{"formula": "In3AlN3Sb", "sg": "Cm", "xc": "optB86b-vdW", "remark": "doubtful: it includes the strain energy of another functional's geometry", "E_form [eV per atom]": -0.07}